Calculated properties

Within r2SCAN+rVV10, a Ge-for-Si substitution in tetragonal Mn$_3$Co$_4$Si (No. 139) (1 out of 4) is found to have a DOS within ~0.4 eV of E$_F$ of 0.557 states/eV per atom, a degree of spin polarisation around E$_F$ of 68.42 %, a cell spin magnetic moment of 52 Bohr magnetons and a maximum local spin moment of 3.204 Bohr magnetons.